Computed values

LAK on r²SCAN geometries predicts that an O atom (bonded to 2 Ga and 1 Zn; to 1 In, 1 Ga and 1 Zn without the defect; 3.00 Å from the defect) at interstitial H (charge -1; as a hydroxyl; nearest metals Zn at 2.6 Å, In at 2.7 Å, In at 2.7 Å, Ga at 3.0 Å and Ga at 3.3 Å) in InGaZnO4 in a low-density amorphous state at 5.24 g/cm³ (remark: such values missed their lab check; a learned potential made the glass; metals trap two of the electrons, and in HSE06 such forms are almost never as stable as charge +1; includes a lasting rearrangement of the glass) has a C_Q (e²qQ/h) of ¹⁷O of 5.92 MHz.
r2SCAN meta-GGA predicts that Hf on Si's site next to interstitial H in alpha-quartz SiO2 [P3221] (net spin 0 μB at charge +1 and 1 μB at charge 0) (remark: one charge is never the lowest (negative U); such values missed their lab check) has an emission bandwidth at 0 K for hole capture by a center of charge 0 of 0.69 eV.